Calculated properties

Y2S in P63mc, no. 186
functional: rMS-RPBEl
calculated VBM–CBM gap: 0.0 eV

Nb5AlC2 in P-6m2, no. 187
functional: SCAN
calculated VBM–CBM gap: 0.0 eV

KNaS in P4/nmm, no. 129
functional: DSH
calculated VBM–CBM gap: 4.8 eV

La2AlGaO6 in R-3, no. 148
functional: PBEsol
calculated VBM–CBM gap: 4.3 eV